VCrGaC (P6_3mc, #186) | PBEsol+DMFT | computed Eg: 0.00 eV
Cs2MgGe (Cmcm, #63) | PBEsol | E_f: -0.09 eV atom⁻¹
D022-type trinickel aluminide | HISS (remark: doubtful: it relaxed to a cell whose proportions differ from the given one's by over 8%) | bulk modulus B0: 202 GPa [experiment: Ni3Al (Pm-3m): bulk modulus 179 GPa (from single-crystal elastic moduli)]
Co2NiAl (Fm-3m) | SCAN (remark: doubtful) | cell volume per atom: 10.9 A^3/atom
Fe5Ge (P4/mmm, #123) | r²SCAN | total magnetic moment per atom: 2.16 Bohr magnetons per atom
KBa2O6I (R-3, #148) | r²SCAN (remark: doubtful: the cell's symmetry or starting geometry may have kept it from a lower structure) | directional harmonic mean hole mass ⟨1/mh*⟩⁻¹: 2.610 mₑ
CoPt7Ge4 (Pm, #6), +3% biaxial strain in the (001) plane | PBEsol | distance from platinum to the furthest atom in its first coordination sphere: 3.349 Å | ε⊥ (normal to the (001) plane): -3.636 %
Ni5AgCu4Bi2 (Cm) | r²SCAN | E_f: 0.24 eV atom⁻¹
CsCl-type uranium monoantimonide | PBEsol | bulk modulus B0: 94 GPa [experiment: bulk modulus 84 GPa (8-coordinate, high-pressure phase)]
KRuBi2O6 (R3, #146) | SevenNet-l3i5 (machine-learned potential) | Hill-averaged shear modulus GH: 15.81 GPa | modulus of elasticity (Hill average): 43.93 GPa | single-crystal elastic constant C11: 92.06 GPa | single-crystal elastic constant C12: 65.98 GPa | single-crystal elastic constant C13: 54.34 GPa | single-crystal elastic constant C33: 73.88 GPa
Mg2Cd8S6TeSe3 (Pm, #6), at 4 GPa | r²SCAN | distance from selenium to the furthest atom in its first coordination sphere: 2.621 Å | ΔV/V: -6.136 %
MgCdZnSe3 (P6_3mc, #186) | r²SCAN | computed Eg: 1.63 eV